Computed values

| Compound | Space group | Case | Functional | Remark | Relaxed ΔW_sep per Ru atom (bulk-to-surface E_seg, negative if embrittling) [eV] | Relative change in relaxed work of separation with respect to the pure crystal [%] |
|---|---|---|---|---|---|---|
| Cu | Fm-3m | cleavage through a sheet of Ru on Cu sites in the (111) plane, 6.03 Ru per nm² or 1 per 3 primitive cells of the plane, neutral cell, cut between atomic planes 2.06 Å apart | PBEsol on rescaled r2SCAN geometries | the same calculation in r2SCAN missed its lab check; may be of another magnetic state | 0.24 | 6.9 |